Calculations on CaZrSi2(010) surface (space group #38) (10.2 Å thick film) with MACE-MPA-0 (machine-learned potential) yield a surface formation energy of 1.36 J/m^2.

With r²SCAN, we obtain for TiVO4(100) surface (space group #113) (9.1 Å thick film) (remark: doubtful: it includes the strain energy of another functional's geometry) a surface formation energy of 0.68 J/m^2.